## CH2CCH2* on Si-terminated t-WSi2(112)
optB88-vdW//rev-vdW-DF2 results
remark: the same calculation in rev-vdW-DF2 missed its lab check
adsorption energy E_ads (negative = bound): -1.95 eV
energy of formation from CH4(g) and H2(g): 2.69 eV

## indium zinc oxide (amorphous, 2 In per 1 Zn), In atom (with a share of the trapped electrons; neighbours O at 2.13, 2.17, 2.29 and 2.42 Å; nearest metal Zn at 2.65 Å; 2.53 Å from the defect) at interstitial H (charge -1; as a hydroxyl; nearest metals In at 2.5 Å, Zn at 2.6 Å, In at 2.7 Å, In at 2.9 Å and In at 2.9 Å)
r2SCAN meta-GGA results
remark: not checked against measurements; a learned potential made the glass; it may ionize in a larger cell; metals trap two of the electrons, and in HSE06 such forms are almost never as stable as charge +1; includes a lasting rearrangement of the glass; without the cell's charged background, about 0.2 eV higher per unit of positive charge; with the core hole its sign may differ
initial-state indium 1s core-electron binding energy minus its mean value in the film without defects: 0.39 eV
In 1s BE shift (initial state only, same atom, defective minus pristine): -0.03 eV

## 2H-WSe2, Hf dopant on a W site (HfW), each chemical potential set to the energy per atom of the pure element
HSE06 hybrid DFT results
remark: a lower state may be missing; a hybrid suits this metal reservoir poorly; not checked against measurements
defect formation energy ΔH_D,q (q = 0, E_F = E_V): -0.92 eV

## P21/c ZrO2 with 18.8% of the cations replaced by Sm, charge-balanced by O vacancies at 4.69% site concentration, cell and ions relaxed to zero stress, single Zr26Sm6O61 SQS cell
r2SCAN+rVV10 results
mean atomic charge of Sm from Bader analysis: 2.19 e
mean atomic charge of Zr from Bader analysis: 2.67 e
mean atomic charge of O from Bader analysis: -1.35 e